Computed values

| Compound | Symmetry | Case | Method | Energy of substitution [eV] |
|---|---|---|---|---|
| Ti6ZnGa | Pm-3 | Al substituting for Ga, 1 in 4 | HSE06 | 0.44 |
| Ag1 Al5 | P3m1, No. 156 | Cd atom occupying an Al lattice site (Cd_Al) (site 6 of 10), 1 in every 40 substituted | HSE06 | 0.66 |